According to MACE-MPA-0 (machine-learned potential), Fe$_{3}$CoNi$_{8}$ [Pmmm] has an incompressibility of 206 GPa.